r2SCAN predicts that the point defect Br_S (site 2 of 3) in lithium orthothiophosphate [Pmn2₁, no. 31] (1 out of 16) has a substitution energy E_sub of 0.42 eV. LAK gives the point defect Zr_V in 1T-vanadium(IV) selenide (1 out of 9) (remark: not the ground state; doubtful: it includes the strain energy of another functional's geometry) a substitution energy E_sub of 0.30 eV. HSE06 predicts that the point defect Sr_Bi (site 2 of 2) in Bi₄GeTe₇ [P3̄m1, no. 164] (1 out of 16) (remark: doubtful: it includes the strain energy of another functional's geometry) has a substitution energy E_sub of -2.16 eV. LDA predicts that the point defect Cl_S (site 1 of 5) in PtS₅Se₃Sn₃ [Pm, no. 6] (1 out of 10) (remark: doubtful: it includes the strain energy of another functional's geometry) has a substitution energy E_sub of -0.67 eV. r2SCAN gives the point defect Zn_Cu in CuGaHg₂Te₄ [I4̄, no. 82] (1 out of 5) (remark: doubtful) a substitution energy E_sub of -0.22 eV. PBEsol predicts that the point defect Ge_In (site 1 of 2) in bixbyite indium sesquioxide [Ia3̄, no. 206] (1 out of 16) (remark: doubtful) has a substitution energy E_sub of 0.29 eV. PBEsol predicts that Ni substituting for Si in Fe2Al3Si [Fd-3m] (1 in 4) has a substitution energy E_sub of 1.22 eV. PBEsol gives the point defect S_N (next to 1 Al and 3 Ga) in Al₂Ga₅InN₈ [P4̄m2, no. 115] (1 out of 16) (remark: doubtful) a substitution energy E_sub of 1.72 eV. PET-OMat-S (machine-learned potential) predicts that the point defect Pt_Cu in BCuS₂ [I4̄2d, no. 122] (1 out of 8) has a substitution energy E_sub of 1.52 eV. r2SCAN+D3(BJ) predicts that the point defect P_Sb in Bi₃S₂SbTe₄ [Pm, no. 6] (1 out of 4) has a substitution energy E_sub of 0.68 eV. SevenNet-l3i5 (machine-learned potential) predicts that the point defect Mn_Si in FeSi-type ruthenium monosilicide (1 out of 16) has a substitution energy E_sub of 0.88 eV. r2SCAN+SOC gives the point defect Pt_Ag (next to 8 Ag and 4 Sn) in Ag₇Ga₂In₂Sn [Cmmm, no. 65] (1 out of 14) (remark: doubtful: it includes the strain energy of another functional's geometry) a substitution energy E_sub of -0.35 eV.